DFT results

Within HSE06, a Ga vacancy near the interface of SiO2 on polar Al0.25Ga0.75N (1.2 Å inside Al0.25Ga0.75N from its N-polar (000-1) interface with SiO2 (interface 2), bonded to 4 N) (remark: one site in one model; a metastable level; includes a wider rearrangement of the stack; not converged with the cell's size; this method missed its lab check) is found to have a (+1/0) charge transition level above the VBM of Al0.25Ga0.75N of 2.02 eV, an E_CBM(Al0.25Ga0.75N) − ε(+1/0) of 1.70 eV, a Fermi level above the amorphous SiO2 VBM at which charge states +1 and 0 have equal formation energy of 2.91 eV and a thermodynamic transition level (+1/0), energy below the conduction band minimum of amorphous SiO2 of 4.56 eV.